Calculated properties

formula  method  remark  reaction energy (each species adsorbed separately) [eV]
bond-breaking step that turns adsorbed CH3CHCH2 into adsorbed CH3CHCH plus hydrogen adatom on Al/Sc-terminated Al3Sc(111)  optB88-vdW//rev-vdW-DF2  not checked against measurements  0.05
splitting of chemisorbed CH3NCH into adsorbed CH2NCH and a hydrogen adatom on Si-terminated TaSi2(10-12)  r²SCAN+rVV10//rev-vdW-DF2  not checked against measurements; the surface itself rearranges  -0.08